First-principles data

Pt3Li3Sn2 (No. 25) | PBE | N(E) within ~0.2 eV of E_F: 0.282 states/eV per atom
TiOF (No. 166) | PBE | N(E) within ~0.2 eV of E_F: 0.713 states/eV per atom | spin polarization near the Fermi level: 98.44 % | highest spin moment of any atom: 0.812 μ_B